Computed values

| Crystal | Space group | Functional | ε<sub>2</sub> at 3 eV excluding the intraband (Drude) term | ε<sub>2</sub> at 5 eV excluding the intraband (Drude) term |
|---|---|---|---|---|
| orthorhombic InPdLa | #62 | r2SCAN | 11 | 7.1 |